Simulation summary

We ran r2SCAN, Reuss's bound at 300 K on RuSbAs (Pmn21) and found that its r2SCAN Reuss-averaged bulk modulus at 300 K is 135 GPa.
When Sr2ZnSi2O7 (P-421m) is calculated with r2SCAN, Reuss's bound at 300 K, the r2SCAN Reuss-averaged bulk modulus at 300 K is 93.5 GPa.